Computed values

compound	symmetry	system	method	remark	result
α-cristobalite SiO2(101) with 4.9 single silanols per nm²	-	band of the symmetric Si-O stretch of O bonded to C and Si (mixed with the skeletal bend at Si bonded to C and three O; one mode per cell) at the reacting site after the step O-H* + SiPh(OMe)3 → O-SiPh(OMe)2* + MeOH, 1.6 nm² cell	DFT (PBEsol)	such values missed their lab check in r2SCAN+rVV10; another conformer than in r2SCAN+rVV10; the product may have lower forms	harmonic frequency 767 cm-1
polar orthorhombic hafnia	Pca2₁	interstitial H atom adjacent to an interstitial H atom, charge -2, C1 symmetry, atom: the defect's H with the longer distance to its nearest Hf, with 3 Hf, 1 H and 4 O as neighbours	DFT (r2SCAN)	-	on-site IFC along the stiffest principal axis (rest of the lattice fixed) 9.71 eV/Å²; middle eigenvalue of the on-site force-constant matrix with all other atoms held fixed 7.04 eV/Å²; on-site IFC (softest axis, other atoms fixed) 3.81 eV/Å²; harmonic ZPE(H) − ZPE(D) 72 meV